SnAg2MgS4 (space group #82)
functional: PET-OMat-S (machine-learned potential)
formation energy: -0.56 eV per atom

Zn2CdSTe2 (space group #119), uniaxial [001] strain of +3%
functional: MACE-MPA-0 (machine-learned potential)
lowest optical phonon at the zone centre (negative if imaginary): 34.97 cm⁻¹

β1-Cu3Al (space group Fm-3m), +2% biaxial strain in the (111) plane, other dimensions held
functional: LDA (VWN)
density of states within about 0.2 eV of the Fermi level: 0.272 states/eV per atom
mean Fermi velocity: 11.71 10⁵ m/s

WFr2OCl5 (space group #107), under 8 GPa pressure
functional: r2SCAN
density of states within about 0.2 eV of the Fermi level: 0.351 states/eV per atom

SrCa5Te6 (space group C2/m)
functional: r2SCAN
remark: doubtful
electron effective mass: 0.36 electron masses

NbRb2Cl6 (space group #225)
functional: HSE06
density of states within about 0.2 eV of the Fermi level: 1.092 states/eV per atom

In2Al3As3Sb2 (space group Imm2)
functional: PBEsol
longitudinal speed of sound in a polycrystal: 4.506 km/s
transverse speed of sound in a polycrystal: 2.466 km/s
elastic Debye temperature: 271.8 K

Mg2SrAs2 (space group #139)
functional: r2SCAN
volume: 24.4 Å³ per atom

BaCd2AuZn (space group I4mm)
functional: r2SCAN+rVV10
volume: 24.8 Å³ per atom

AlNb5 (space group #65)
functional: SevenNet-l3i5 (machine-learned potential)
shear modulus (Hill average): 20.61 GPa
Young's modulus (Hill average): 59.37 GPa
Poisson's ratio (Hill average): 0.440
longitudinal speed of sound in a polycrystal: 5.058 km/s
transverse speed of sound in a polycrystal: 1.650 km/s
elastic Debye temperature: 213.5 K

Ga2AlNP2 (space group P3m1), +3% biaxial strain in the (0001) plane
functional: TM
remark: doubtful: the cell isn't fully relaxed
energy relative to the unstrained cell: 22.25 meV/atom
mean in-plane stress, positive in tension: 5.706 GPa

Pd2VTiSi4 (space group #123)
functional: HSE06
elastic constant C11: 190.4 GPa
elastic constant C12: 169.3 GPa
elastic constant C13: 147.8 GPa
elastic constant C33: 217.8 GPa
elastic constant C44: -23.23 GPa